Computed values

## Al6Au5Ag3 in Amm2
PBEsol results
calculated band gap Eg: 0.00 eV

## SFRO in I4/m, (100) slab, 5.5 Å thin film
r²SCAN+rVV10 results
total magnetic moment per atom: 0.50 Bohr magnetons per atom

## Sn3TaS2Se6 in P3m1, neutral V(Ta) defect, 48 atoms per supercell
HSE06+D3(BJ) results
density of states N(E) averaged over approximately EF ± 0.4 eV: 0.157 states/eV per atom

## Mo4W4SeSTe14 in P1
r²SCAN+rVV10 results
crystal density: 8.327 g/cm³
average nearest-neighbor distance: 2.656 Å
unit-cell parameter a: 7.008 Å
length of lattice vector b: 7.008 Å
cell parameter along the c axis: 14.57 Å
average distance between Se and its 3 nearest neighbours: 2.565 Å

## Sn3SrBa4O12 in Im-3m, neutral H(i) defect, 40 atoms per supercell
MS1 results
density of states N(E) averaged over approximately EF ± 0.4 eV: 0.730 states/eV per atom

## GaPt5P in P4/mmm, Ag(Ga) defect, 1-in-4 replacement
PBEsol results
ΔE_sub: 1.76 eV

## Pt3Au in P4/mmm, In substituting for Au, 25% In
WC results
remark: doubtful
density of states N(E) averaged over approximately EF ± 0.4 eV: 1.119 states/eV per atom

## NiRuSc2 in P4/mmm, Au(Ni) defect, 1-in-8 replacement
N12 results
density of states N(E) averaged over approximately EF ± 0.4 eV: 0.471 states/eV per atom

## Zn4Cu4Hf in I4/mmm, (100) slab, 8.4 Å thin film
r2SCAN results
average nearest-neighbor distance: 2.535 Å
distance between the top and bottom atomic planes of the slab: 6.976 Å
closest atom–atom distance: 2.497 Å

## BiMnS2Br in C2/m, (100) slab, 12.5 Å thin film
LDA results
remark: not the ground state
largest single-site spin moment (m_max): 4.529 μ_B

## Au4Ba3 in Immm, (010) slab, 11.7 Å thin film
r2SCAN results
density of states N(E) averaged over approximately EF ± 0.2 eV: 0.541 states/eV per atom

## ZnMgSrBaN in Pmmm
HSE06 results
formation energy from the elements: -0.23 eV/atom